First-principles data

At the DFT (r2SCAN) level, the tantalum tungsten carbide Ta3WC3 (space group R3m) shows an average volume per atom of 12 Å³ per atom.
At the r²SCAN+D4 level, (C2H5N2S2)(SCN) (space group P1) shows a magnetic moment per atom of 0.0 Bohr magnetons per atom.
According to hybrid DFT (HSE06), the strontium tantalum oxide Sr4Ta2O9 (space group P321) has an average volume per atom of 15 Å³ per atom.
At the r²SCAN+rVV10 level, CaPdCl6 (space group P-31c) shows a ρ of 2.89 g/cm³, an energy above the convex hull of competing phases of -5 meV atom⁻¹ and a cohesion energy of 3.23 eV atom⁻¹.